Cd2 Pd1 Pt3 Y2 in P3m1, #156; DFT (r2SCAN); V/N 20.0 Å³ per atom